DFT results

Calculations on PbSn3Fe2 in #42 with r²SCAN (remark: doubtful) yield an enthalpy of mixing ΔH_mix from the I4/mcm end members FeSn2 and FePb2 of 25.16 meV/atom.